Simulation summary

wurtzite-stannite Cu₂MgSiSe₄ by HSE06 → calculated width of the largest electronic gap close to EF 2.116 eV, calculated energy separation between the highest filled and lowest empty states 2.116 eV
SnMgSi₂O₆ (space group #146), atomically thin sheet, 2 layers by HSE06+D3 (remark: doubtful) → ionization potential 4.22 eV